Computed values

Task: estimate the HSE06 result for KLiMgSn (F-43m).
Answer: calculated band gap Eg 0.00 eV

Task: estimate the r2SCAN result for Cu2GeSe3 (P3).
Answer: magnetic moment 0.00 μB per atom

Q: What does r2SCAN give for BaZn2 (Imma)?
A: The average volume per atom is 25.8 Å³ per atom.

Task: estimate the r2SCAN result for Cs4PdSn4 (P3).
Answer: theoretical density 4.55 g cm⁻³ and atomization energy per atom 2.45 eV per atom